| formula | space group | system | experiment | method | result |
|---|---|---|---|---|---|
| SrBiO3 | C2/c | Te incorporated on the Bi sublattice (TeBi) (site 2 of 2), site fraction 1/8 | - | DFT-r2SCAN | lattice constant a 10.48 Å; lattice parameter b 6.049 Å; c lattice constant 10.48 Å; doped-site bond distance d_avg, averaged over the 6 nearest neighbours 1.948 Å; relative change in volume per atom 0.339 % |
| MgIrCoAl | F-43m | - | - | DFT-r2SCAN | lattice constant a 5.945 Å |
| chalcopyrite CuBSe2 | I-42d | - | - | DFT-r2SCAN | lattice constant a 5.288 Å; c lattice constant 9.667 Å |
| BaMgAg | - | (001)-oriented film, film thickness ~9 Å, plane indexed on the ordered lattice | - | DFT-PBEsol | lattice constant a 4.852 Å; lattice parameter b 7.959 Å; mean nearest-neighbor separation 2.972 Å; thickness d from the bottommost to the topmost atom 8.098 Å |
| YHf2N3 | C2/m | C incorporated on the N sublattice (CN) (site 1 of 2), site fraction 1/15 | - | DFT-r2SCAN | lattice constant a 5.692 Å; lattice parameter b 9.862 Å; c lattice constant 3.264 Å; doped-site bond distance d_avg, averaged over the 6 nearest neighbours 2.301 Å; relative change in volume per atom 0.685 % |
| Ti4AlN3 | P63/mmc | Cu substituting for Ti (6-fold site), 4.17% Cu | - | DFT-r2SCAN | lattice constant a 2.985 Å; c lattice constant 23.38 Å; doped-site bond distance d_avg, averaged over the 6 nearest neighbours 2.188 Å; relative change in volume per atom 0.231 % |
| HfTaZr | P3m1 | - | - | DFT-PBEsol | lattice constant a 4.822 Å; c lattice constant 3.004 Å; crystallographic density Dx 12.37 g/cc; mean nearest-neighbor separation 2.895 Å; avg. distance from Zr to its 11 NNs 3.051 Å |
| UAsSb | P4/nmm | La incorporated on the U sublattice (LaU), site fraction 1/8 | - | DFT-PBEsol | lattice constant a 4.104 Å; c lattice constant 8.263 Å; doped-site bond distance d_avg, averaged over the 9 nearest neighbours 3.109 Å; relative change in volume per atom 1.833 % |
| V5Sb4 | I4/m | - | a = 9.81, c = 3.5 Å (Ti5Te4 type) | DFT-r2SCAN | lattice constant a 9.823 Å; c lattice constant 3.466 Å; crystallographic density Dx 7.365 g/cc; mean nearest-neighbor separation 2.671 Å; minimum nearest-neighbour distance 2.665 Å |
| Co2B (dicobalt boride) | I4/mcm | Si incorporated on the Co sublattice (SiCo), Si doping level: 25% | - | DFT-PBEsol | lattice constant a 5.115 Å; c lattice constant 3.911 Å; doped-site bond distance d_avg, averaged over the 15 nearest neighbours 2.457 Å; relative change in volume per atom 0.994 % |
| La3Au2Ag3 | P31m | Cu substituting for Au, 1 in 6 | - | DFT-r2SCAN | lattice constant a 7.565 Å; c lattice constant 4.083 Å; doped-site bond distance d_avg, averaged over the 9 nearest neighbours 3.016 Å; relative change in volume per atom -0.926 % |
| Hf2Fe3Al | P63/mmc | Sc incorporated on the Hf sublattice (ScHf), site fraction 1/12 | - | DFT-PBEsol | lattice constant a 4.951 Å; c lattice constant 7.947 Å; doped-site bond distance d_avg, averaged over the 16 nearest neighbours 2.916 Å; relative change in volume per atom -0.041 % |
| NbSe2 (niobium diselenide) | P63/mmc | Bi incorporated on the Nb sublattice (BiNb) (site 2 of 2), site fraction 1/12 | - | r2SCAN+D3(BJ) | lattice constant a 3.527 Å; c lattice constant 25.05 Å; doped-site bond distance d_avg, averaged over the 6 nearest neighbours 2.869 Å; relative change in volume per atom 3.530 % |
| CuCNS | P63mc | Ta incorporated on the Cu sublattice (TaCu), site fraction 1/8 | - | DFT-r2SCAN | lattice constant a 3.764 Å; c lattice constant 11.09 Å; avg. dopant–NN distance 2.016 Å; relative change in volume per atom 0.263 % |
| InAl4As2Sb3 | R3m | S incorporated on the As sublattice (SAs) (site 1 of 2), S doping level: 7.14% | - | DFT-r2SCAN | lattice constant a 4.290 Å; c lattice constant 52.40 Å; doped-site bond distance d_avg, averaged over the 4 nearest neighbours 2.568 Å; relative change in volume per atom 0.148 % |
| Y2PtSi3 | P6/mmm | - | - | DFT-r2SCAN | lattice constant a 8.100 Å; c lattice constant 4.115 Å |